hexagonal La5Sn3Cl (P6_3/mcm), Se incorporated on the Cl sublattice, 1 in 4 by DFT-r2SCAN => D(E) averaged from about 0.4 eV below to about 0.4 eV above EF 0.725 states/eV per atom
CaLa2Ag6 (P6/mmm) by DFT-r2SCAN => D(E) averaged from about 0.4 eV below to about 0.4 eV above EF 0.653 states/eV per atom
orthorhombic FePtPd6Ni8 (Cmmm) by optB86b-vdW => D(E) averaged from about 0.4 eV below to about 0.4 eV above EF 1.349 states/eV per atom, spin polarisation near the Fermi level -49.13 %, maximum site-projected spin moment 3.035 μB
monoclinic In2Ga2S5Se (C2) by r2SCAN+SOC => harmonic mean of the directional hole effective masses 0.737 m_0
rhombohedral TiHf2NbC4 (R3m) by DFT-r2SCAN => lattice parameter a 3.205 Å, unit-cell edge length c 31.27 Å
MoP (P3m1), Gd substituting for Mo, 1 in 18 by DFT-r2SCAN => substitution energy E_sub 0.77 eV
trigonal Hf3NbAl2C2(11-20) slab (P3m1), 6.4 Å film by DFT-r2SCAN => D(E) averaged from about 0.2 eV below to about 0.2 eV above EF 0.534 states/eV per atom
trigonal K3HfTa2O9 (P-3m1), neutral K vacancy (site 1 of 2), 45-atom cell by DFT-r2SCAN => D(E) averaged from about 0.4 eV below to about 0.4 eV above EF 0.449 states/eV per atom
MgPb2S2Se (P3m1), (11-20) surface, 4.1 Å film by HSE03 => EA 2.64 eV
Mg3HfZr2N6 (C2/m) by DFT-PBEsol => one-third of the trace of the high-frequency dielectric tensor 8.567, directionally averaged long-wavelength refractive index 2.927
monoclinic In2ZrTe3(010) slab (C2/m), 6.4 Å film by vdW-DF-cx (remark: doubtful: it includes the strain energy of another functional's geometry) => surface energy σ 0.71 J/m²
hexagonal MgYbGa4 (P-6m2) by DFT-HSE06 => D(E) averaged from about 0.2 eV below to about 0.2 eV above EF 0.165 states/eV per atom
Sr4Rh2Au2CN (I4/mmm) by GAM => computed energy band gap 0.00 eV
tetragonal ScCoBN (P4/nmm), Bi incorporated on the Sc sublattice, 1 in 8 by DFT-PBEsol => D(E) averaged from about 0.4 eV below to about 0.4 eV above EF 0.342 states/eV per atom
tetragonal Pt2NiAl3 (P-4m2), Zn incorporated on the Pt sublattice, 1 in 8 by DFT-PBEsol => D(E) averaged from about 0.4 eV below to about 0.4 eV above EF 0.527 states/eV per atom
monoclinic Sn2S3 (P2_1/m), two-dimensional (2D) nanosheet, 1 layer by r2SCAN+rVV10 => computed energy band gap 1.28 eV [experiment: bulk Sn2S3 (Pnma): band gap = 1.1 eV (single crystal, 300 K, indirect, XPS and IPES)]
CuCN2 (Cmcm), (100) surface, 7.4 Å film by DFT-r2SCAN => D(E) averaged from about 0.4 eV below to about 0.4 eV above EF 0.422 states/eV per atom
elpasolite Rb2KNiF6, Ba incorporated on the Rb sublattice, 1 in 8 by DFT-PBEsol => D(E) averaged from about 0.4 eV below to about 0.4 eV above EF 0.334 states/eV per atom, spin polarisation near the Fermi level 64.89 %, total spin magnetic moment of the cell 5 μB, maximum site-projected spin moment 0.999 μB
rhombohedral Fe3CoNi(11-20) slab (R3m), 7.4 Å film by EAM (force field) (remark: not the ground state) => surface energy σ 1.87 J/m²
tetragonal ZrPd5In4(110) slab (P4/mmm), 9.4 Å film by optB88-vdW => work function Φ 4.23 eV
rhombohedral FrNbF6(11-20) slab (R-3), 12.2 Å film by HSEsol => ionization potential 11.05 eV
rhombohedral Sr2Rh3Pt (R-3m), neutral Rh-on-Pt antisite, 24-atom cell, from the pure elements by DFT-r2SCAN => ΔEf 1.23 eV
tetragonal Sr2Cu(101) slab (I4/mcm), 10.3 Å film by rev-vdW-DF2 => work function Φ 2.59 eV
Sr2RhCoSi2 (P-4m2), neutral Co vacancy, 24-atom cell by DFT-r2SCAN => D(E) averaged from about 0.4 eV below to about 0.4 eV above EF 0.595 states/eV per atom
Zr20AlSn11 (Amm2) by DFT-PBEsol => D(E) averaged from about 0.4 eV below to about 0.4 eV above EF 0.630 states/eV per atom
tetragonal GdZnAsO (P4/nmm) by DFT-r2SCAN => magnetic moment 1.75 Bohr magnetons per atom
MoN (P63/mmc), Lu substituting for Mo (site 1 of 2), 25% Lu by DFT-PBEsol (remark: doubtful: the average over energy may be far from the value at the Fermi level itself, and can even change the other way) => D(E) averaged from about 0.4 eV below to about 0.4 eV above EF 0.335 states/eV per atom
IrTe5, slab model of the (010) surface, about 8 Å thick by DFT (LDA) => D(E) averaged from about 0.2 eV below to about 0.2 eV above EF 0.588 states/eV per atom
hexagonal BaPtBi(11-20) slab (P6_3/mmc), 9.4 Å film by v2-sregTM => D(E) averaged from about 0.4 eV below to about 0.4 eV above EF 0.777 states/eV per atom
tetragonal TiAu2Ga (P4/mmm), neutral Au vacancy, 32-atom cell by DFT-PBEsol => D(E) averaged from about 0.4 eV below to about 0.4 eV above EF 0.707 states/eV per atom, spin polarisation near the Fermi level 2.86 %, total spin magnetic moment of the cell 6.188 μB, maximum site-projected spin moment 0.670 μB
trigonal SrScPt2Ga2 (P-3m1) by N12 (remark: doubtful: it includes the strain energy of another functional's geometry) => ΔEf -0.88 eV/atom
paramontroseite VO2, Hf incorporated on the vanadium sublattice, 1 in 8 by DFT-r2SCAN => spin polarisation near the Fermi level 99.54 %, total spin magnetic moment of the cell 7 μB